Simulation summary

crystal, space group, case, theory, remark, result
SnCa6SiNF, "F-43m, No. 216", -, BEEF-vdW, -, median energy of optical excitations 2.014 eV
BiTiSe2, "P-6m2, No. 187", "neutral V_Bi defect, 36-atom cell, from the pure elements", SevenNet-l3i5 (machine-learned potential), -, E_form -0.1 eV
AlGa2BN4, "P-42m, No. 111", "neutral N_i defect, 32-atom cell", HSE06 hybrid DFT, -, calculated width of the largest electronic gap close to EF 2.675 eV; calculated highest occupied to lowest unoccupied eigenvalue gap 2.675 eV; net spin magnetization integrated over the cell 1 μ_B; largest single-site spin moment (m_max) 0.418 μ_B
Heusler-type trimanganese silicide, -, "Ge_Si defect, 1 in 8", DFT (PBEsol), doubtful, D(E) averaged from about 0.4 eV below to about 0.4 eV above EF 0.947 states/eV per atom; spin polarization near the Fermi level 66.26 %; net spin magnetization integrated over the cell 8.555 μ_B; largest single-site spin moment (m_max) 2.277 μ_B
GaIn3SbAs3, "Pm, No. 6", -, r2SCAN meta-GGA, doubtful: the gap is so narrow that the bands may be inverted, directionally averaged hole effective mass (harmonic mean) 0.181 m0
Cd3AsI3, Pm, "neutral He interstitial, 28-atom cell", HSE06 hybrid DFT, -, calculated width of the largest electronic gap close to EF 1.821 eV; calculated highest occupied to lowest unoccupied eigenvalue gap 1.821 eV
CrB-type ScSi, -, "Na substitutional on Sc, site fraction 1/14", DFT (PBEsol), -, substitution energy 2.6 eV
FeCd4OSe4, "I-4, No. 82", "neutral H_i defect, 30-atom cell", r2SCAN meta-GGA, doubtful, D(E) averaged from about 0.4 eV below to about 0.4 eV above EF 0.192 states/eV per atom